{"formula": "Y2PdAg", "sg": "Fm-3m", "xc": "PBEsol+SOC", "theoretical E_g [eV]": 0.00}